First-principles data

monoclinic Ta2NbN3 [Cm] | HSE06 | average volume per atom: 11 A^3/atom
monoclinic GaAl2As2Sb [Cm] | PBEsol | formation energy: -0.3 eV per atom
alpha-silver gallium oxide [R-3m], under uniaxial strain of -1% in the [0001] direction | LDA | strain energy per atom: 1.575 meV atom⁻¹ | uniaxial tensile stress (negative in compression): -4.297 GPa
Ca4Cu4SbAs3 [I4mm] | LDA | average volume per atom: 19 A^3/atom
orthorhombic BiNO2F6 [Cmmm] | r2SCAN+D3(BJ) | formation energy: -1.5 eV per atom
rhombohedral GaAlB2N4 [R3m] | LAK | directionally averaged hole effective mass (harmonic mean): 0.645 m₀
trigonal LaPbSbO6 [P312], at 5 GPa | r2SCAN (remark: without LO-TO splitting) | ω_max(Γ): 683 1/cm
cubic Mg4InNbO8 [F-43m] | r2SCAN | crystallographic density Dx: 4.509 g/cc | mean nearest-neighbor separation: 1.963 Å | lattice parameter a: 8.608 Å | average distance from the In site to its 4 nearest neighbors: 2.032 Å